{"formula": "Si5C", "sg": "P3m1", "xc": "optPBE-vdW", "remark": "without LO-TO splitting", "highest Γ-point phonon frequency [cm-1]": 710}
{"formula": "ordered Ge0.2Sn0.8S", "sg": "R-3m", "xc": "GGA-PBEsol", "remark": "without LO-TO splitting", "highest Γ-point phonon frequency [cm-1]": 233}
{"formula": "V4CrMo3", "sg": "Fmmm", "xc": "HSE", "remark": "without LO-TO splitting", "highest Γ-point phonon frequency [cm-1]": 315}
{"formula": "Li3InAl2S6", "sg": "I-4", "xc": "PET-MAD-S 1.6 (machine-learned potential)", "remark": "without LO-TO splitting", "highest Γ-point phonon frequency [cm-1]": 486}
{"formula": "LaPtGe2Si", "sg": "I4mm", "xc": "rev-vdW-DF2", "remark": "without LO-TO splitting", "highest Γ-point phonon frequency [cm-1]": 354}
{"formula": "Ga2SeTe2", "sg": "Imm2", "xc": "MACE-MPA-0 (machine-learned potential)", "remark": "without LO-TO splitting", "highest Γ-point phonon frequency [cm-1]": 236}
{"formula": "MgTiIr2", "sg": "Fm-3m", "xc": "GGA-PBEsol", "remark": "without LO-TO splitting", "highest Γ-point phonon frequency [cm-1]": 355}
{"formula": "LiCu2SbS4", "sg": "I-4", "xc": "SOGGA11", "remark": "without LO-TO splitting", "highest Γ-point phonon frequency [cm-1]": 432}